Calculated properties

| Formula | Symmetry | Case | Theory | Result |
|---|---|---|---|---|
| HgZnTe2 | P-4m2 | -3% biaxial strain in the (110) plane | DFT-PBE | a-axis lattice constant 4.541 Å; unit cell dimension c 6.262 Å; volumetric mass density 6.718 g/cm³; average nearest-neighbor distance 2.721 Å; shortest Hg nearest-neighbour distance 2.839 Å; d_max from Hg to its first coordination shell 2.839 Å |
| HgZnSTe | R3m | - | SevenNet-0 (machine-learned potential) | V/N 28 Å^3/atom |
| Ga2AlNAs2 | P3m1 | +1.5% equibiaxial strain in (0001) | DFT-PBE | out-of-plane strain ε⊥ for the (0001) orientation -0.748 % |
| GeBi2In2S7 | P-3m1 | - | DFT (LDA) | theoretical min. direct gap 0.804 eV |